Calculated properties

When the reaction Hf(NMe2)4 → Hf(NMe2)3* + NMe2* (with further changes of bonds; Hf(NMe2)4 = tetrakis(dimethylamido)hafnium) on (0001)-oriented wurtzite ZnO with a hydroxyl-terminated surface carrying 5.6 bridged OH groups/nm² (1.08 nm² cell) is calculated with optB88-vdW//r²SCAN+rVV10 (remark: r2SCAN+rVV10 missed its lab check on barriers; crowded by its periodic images; includes a rearrangement of the surface; the polar slab has an unscreened field; the saddle may be that of another motion), the energy barrier with respect to the adsorbed state is 0.39 eV. We ran r²SCAN-D4//PBE0-D3(BJ) on the gas-phase reaction SiH2Cl2 + NH3 → SiHCl2(NH2) + H2 and found that its reaction enthalpy at 298 K is -62.7 kJ/mol. When the gas-phase reaction [InMe2(OiPr)]2 → 2 InMe2(OiPr) is calculated with a collision-limit estimate on ωB97M-V//PBE0-D3(BJ) (remark: not checked against measurements), the log10 of the upper-bound first-order rate constant (s⁻¹) in the high-pressure limit at 200 °C is -3.0, the log10 of the upper-bound first-order rate constant (s⁻¹) in the high-pressure limit at 300 °C is 1.2 and the log10 of the upper-bound first-order rate constant (s⁻¹) in the high-pressure limit at 400 °C is 4.1. When a Si substitutional in Ge (at the measured lattice, charge 0, Td symmetry) is calculated with HSE06, the average distance between the defect Si and its 4 neighbouring Ge atoms in a supercell of 64 lattice sites sampled at a single k-point is 2.408 Å. We ran ωB97M-V without VV10//ωB97X-D3(BJ) on gaseous B(OH) (name: hydroxoboron) and found that its dipole moment μ is 2.98 D. We ran ωB97M-V//ωB97X-D3(BJ) on gaseous Sb(vinyl)Cl (name: chloro(vinyl)antimony) (remark: not checked against measurements) and found that its EA_ad is 1.60 eV. We ran B2GP-PLYP-D3(BJ)//ωB97X-D3(BJ) on the gas-phase electron-impact dissociative ionization AlH(OSiH3) + e⁻ → H⁺ + Al(OSiH3) + 2e⁻ (remark: not checked against measurements) and found that its 0 K thermochemical threshold energy is 14.98 eV. We ran LAK on r²SCAN geometries on sulfur-doped SnO2 (space group P42/mnm) with 3.12% of the oxygen substituted (1.7×10²¹ dopant atoms/cm³) (periodic array of neutral dopants, at the undoped r2SCAN lattice, site symmetry m, no spin-orbit coupling) (remark: not checked against measurements; another form is close in energy, and other methods may prefer it; the valence band edge is ill-defined) and found that its shift of the lowest VBM sublevel (doped − undoped) is -0.179 eV, its spectral weight of the lowest VBM-derived level is 66 %, its doping-induced shift of the second-lowest sublevel of the split valence band edge is 0.360 eV and its VBM spectral weight (second split component from the bottom) is 25 %. When one impact of a neutral 15 eV Ar atom on clean (110) surface of molybdenum (incident along the normal, on a line that passes 0.87 Å from Mo at the top and 0.84 Å from Mo 2.1 Å below the top, slab at 0 K, at the moment of the greatest force on the projectile) is calculated with r²SCAN (remark: not checked against measurements; one trajectory, not a mean), the potential energy relative to the slab at rest and the projectile at infinity is 9.68 eV. We ran HSE06 on a Hf atom occupying an Al lattice site in YAG (Y3Al5O12) [Ia-3d] (on the 16a site with 6 O neighbours at a mean 1.92 Å) (remark: this charge state isn't settled) and found that its d_NN(Hf–O) at q = +1 is 2.05 Å, its magnitude of the Hf displacement from its lattice site for defect charge +1 is 0.00 Å, its d_NN(Hf–O) at q = -1 is 2.03 Å and its magnitude of the Hf displacement from its lattice site for defect charge -1 is 0.18 Å. We ran HISS on interstitial hydrogen close to the interface between Al2O3 and GaN(0001) (3.7 Å into the amorphous Al2O3 from interface 1, the Ga face, (0001), of GaN against Al2O3, bonded to 1 O at charge +1, bonded to 1 Al at charge -1) (remark: one site in one model; its depth differs with its charge; the same calculation in HSE06 missed its lab check) and found that its effective correlation energy U for defect charge q = 0 is -3.73 eV. When Nd-doped rutile TiO2 with 1 Nd replacing Ti and 1 interstitial H per 8 formula units (lowest arrangement found, stress-free, space group P1, the ideal rutile cell's axes a ≤ b) is calculated with PBEsol (remark: the same calculation in PBEsol on the r2SCAN+rVV10 structure missed its lab check; the rutile cell is partly reconstructed), the high-frequency dielectric constant along a is 5.74, the high-frequency relative permittivity ε_∞ in the b direction is 5.70 and the high-frequency dielectric constant along c is 6.55. We ran scalar-relativistic r²SCAN on the H + Zr system (two neutral atoms in free space) (lowest electronic state found, spin-unrestricted) (remark: spin-contaminated, so the true ground state's may differ) and found that its twice the total spin projection (2S_z) at 0.8 Å is 1, its twice the total spin projection (2S_z) at 0.9 Å is 1, its twice the total spin projection (2S_z) at 1 Å is 1 and its twice the total spin projection (2S_z) at 1.1 Å is 1. When HF-mediated Ti–O bond scission in the TiO2 model cluster Ti(OH)2F-OTi(OH)3 in water (3 further explicit waters, etchant at 1 mol/L, a path on which the metal first binds the new group) is calculated with PBE0-D3(BJ)/SMD//B3LYP-D4 (remark: this method missed its lab check; the change with temperature is unreliable; the metal has fewer neighbors than in many solids, so may react far more easily than its film; the metal may hold too few waters; ωB97M-V's barriers on metals are below measured ones; forms with a further bridge, which can be much lower, were left out), the log10 of the Eyring rate constant per bond (s⁻¹) at 80 °C and 1 M etchant is 6.4. When the aqueous equilibrium [MoO3(OH)]⁻ + C2H4O3 ⇌ [MoO2(C2H2O3)(OH)(H2O)]⁻ (ligand, in any protonation state: glycolate) is calculated with ωB97M-V/SMD//B3LYP-D4 with 12 explicit outer waters plus a DLPNO-CCSD(T) correction found without them (remark: not checked against measurements, and ωB97M-V/SMD's mean absolute error on binding constants is 1.8 log units), the base-10 logarithm of the equilibrium constant at 25 °C is 5.3. When a-InGaZnO (In:Ga:Zn = 1:3:6) with one O atom replaced by Cl (at an O site originally bonded to In at 2.12 Å, Zn at 2.15 Å, In at 2.29 Å, In at 2.41 Å) is calculated with HISS (remark: a learned potential made the glass; not checked against measurements; one site in one model; includes a lasting rearrangement of the glass), the (1+/1-) defect level below the bottom of the conduction band is 0.41 eV. We ran r²SCAN on hydrogen interstitial defect in amorphous In-Ga-Zn oxide of metal composition In:Ga:Zn = 2:2:1 (charge -1, as a hydroxyl whose O is bonded to Zn at 1.92 Å, In at 2.06 Å, with the next O 1.64 Å from H) (remark: a learned potential made the glass; this method's wavenumbers just missed their lab check) and found that its O-H stretching mode frequency (harmonic) is 3156 1/cm, its O-H bond length is 0.991 Å and its net Bader charge of H is 0.61 e. We ran r²SCAN with semicore states on an O atom (bonded to 3 In and 1 Ga at 1.87 to 2.32 Å) in In-Ga-Zn oxide (amorphous, 3:1:1 metal atomic ratio) (defect-free, quenched sample 2) (remark: such values missed their lab check; a learned potential made the glass) and found that its C_Q (e²qQ/h) of ¹⁷O is 2.68 MHz. When a Hf atom (in Cl3Hf; bonded to 3 Cl, and to P of the surface) of the adsorbed product of the step HfCl4 → HfCl3* + Cl* on clean (110) surface of InP (coverage 0.68 per nm²) is calculated with r²SCAN on r²SCAN+rVV10 geometries (remark: the product may have lower forms; less sure, as electrons probably drifted into a level that the hole pulls down), the final-state Bader charge of Hf, including the core-hole charge is 2.00 e and the number of electrons gained by the adsorbate on core-hole formation from Bader analysis, which overestimates the charge transfer is 0.69. When gaseous BCl3(PH3)⁻ (doublet, anion of: trichloro(phosphine)boron) is calculated with ωB97X-D3(BJ), the B partial atomic charge (Hirshfeld) is -0.03 e, the minimum Hirshfeld charge on a single Cl atom is -0.25 e, the most positive Cl net atomic charge by Hirshfeld partitioning is -0.24 e, the Hirshfeld charge on PH3 is -0.23 e, the B Hirshfeld spin population is 0.22 and the least positive Hirshfeld spin population of any chlorine atom is 0.02. When a surface Si atom (bonded to H and 2 Si, and to F of the adsorbate; 1.6 Å below the adsorbate-free surface's top heavy atom) beside reacted F2 (split into 2 × F (on Si)) on Si(100)-(2×1):H,NH2 with one of each on every dimer and all NH2 along the same edge of the row (coverage 0.85 per nm²) is calculated with r²SCAN on r²SCAN+rVV10 geometries (remark: other products may be lower), the Bader charge on Si in the ground state is 1.35 e and the final-state Bader charge of Si, including the core-hole charge is 0.51 e. We ran PBEsol on rescaled r²SCAN geometries on H at a vacancy trap on the Hf sublattice of HfN [Fm-3m] (H next to 1 N) (remark: not checked against measurements) and found that its interstitial H–vacancy binding energy without zero-point correction (positive = attractive) is 0.58 eV and its H–vacancy binding energy (relative to interstitial H, positive for attraction, with r2SCAN ZPE correction) is 0.57 eV. We ran PBE0-D3(BJ)/SMD//B3LYP-D4 on the reaction of SiF3(SiH3) with H2O2 in water to give SiF3(OSiH3) and H2O (undissociated molecules at 1 mol/L in pure water, no explicit solvent) (remark: checked against only a few measurements) and found that its reaction free energy at 25 °C is -510.5 kJ/mol. We ran r²SCAN+rVV10 on diffusion of the Sc self-interstitial along the coincidence interface of Al3Sc(111) with two sheets of graphene (matched at 3:16 surface cells, rotated by 30°, graphene strained by 1.8% and 1.8%) (remark: the same calculation in r2SCAN missed its lab check; an idealized interface; the defect's lowest form includes an antisite, and might come apart; a path might leave an antisite behind) and found that its migration barrier along the easiest direction, referenced to bulk is 0.12 eV and its migration barrier in the easiest direction minus the bulk's, plus the segregation energy is -4.02 eV. When the second transition state in the aqueous cleavage of the B-O bond of [B(OH)3-OH]⁻ by HF (3 further explicit waters, etchant at 1 mol/L, dissociative path; at this point: B-F forms) is calculated with ωB97M-V/SMD//B3LYP-D4, the IAO charge on the central B atom is 0.92 e, the IAO atomic charge on the departing O atom is -0.81 e and the forming-bond B–F Wiberg index is 0.28. When a Zn atom (bonded to 4 O at 1.92 to 2.46 Å) in Ga-Zn-O in the amorphous phase (Ga:Zn at. ratio 1:1) (defect-free, quenched sample 1) is calculated with LAK on r²SCAN geometries (remark: such values missed their lab check; a learned potential made the glass), the C_Q(⁶⁷Zn) is 36.6 MHz. We ran ωB97X-D3(BJ) on gaseous MnCl3⁺ (sextet, rearranged, cation of: manganese trichloride) and found that its zero-point vibrational energy is 0.088 eV. We ran ωB97M-V with measured sublimation enthalpies and rev-vdW-DF2's formation energy of the solid on the reaction MoF6(g) + 7 SiHCl3(g) → MoSi2(s) + 7/2 SiCl4(g) + 3/2 SiF4(g) + 7 HCl(g) (remark: this method missed its lab check) and found that its change in enthalpy on reaction, ΔH, at 298 K is -4.52 eV. We ran RPBE//r²SCAN+rVV10 on the etch step CCl4(g) → CCl3 (near the surface, with no covalent bond to it) + Cl (on 1 Hf), where the CCl3 is held as a cation (CCl4 breaking its C-Cl bond) on bare amorphous HfO2 (1.19 nm² cell) (remark: not checked against measurements; one patch of a glass that a learned potential made) and found that its reaction barrier with respect to the adsorbed reactant is 0.38 eV, its E_TS relative to the separated reactants is 0.67 eV, its reverse barrier is 0.05 eV and its overall activation energy, taken as the largest climb from any state to a later one is 0.67 eV. When the aqueous conversion of [Cu(CH4N2S)(H2O)3]⁺ (tetrahedral, singlet, ligand bound by 1 S) to [Cu(CH4N2S)(H2O)2]⁺ (T-shaped, singlet, ligand bound by 1 S) (balanced by liquid water; ligand, in any protonation state: thiourea) is calculated with ωB97M-V/SMD//B3LYP-D4 with 12 explicit outer waters and a learned potential's vibrations (remark: not checked against measurements; unsure by about 10 kJ/mol), the standard Gibbs energy change (ΔG°, 25 °C) is 10.0 kJ/mol. When an N atom (in C4H12N2Si; bonded to 2 C and Si) of reacted SiH2(NMe2)2 (split into C4H12N2Si (on Rh) and 2 × H (on Rh)) on adsorbate-free Rh(111) (coverage 1.01 per nm²) is calculated with RPBE ΔSCF on r²SCAN+rVV10 geometries (remark: its lab check passed, but had no case like this; other products may be lower), the Fermi-referenced N 1s XPS binding energy calibrated to a single measured peak is 398.39 eV. We ran ωB97M-V//ωB97X-D3(BJ) on gaseous SnEtCl2 (name: dichloro(ethyl)tin) and found that its Sn 5p character of the added electron's orbital in the geometry-optimised anion is 36 %, its Sn 5s character of the added electron's orbital in the geometry-optimised anion is 21 %, its C 2p character of the added electron's orbital in the geometry-optimised anion is 21 %, its Cl 3p character of the added electron's orbital in the geometry-optimised anion is 14 % and its RMS radius of the excess-electron orbital in the relaxed anion is 2.1 Å.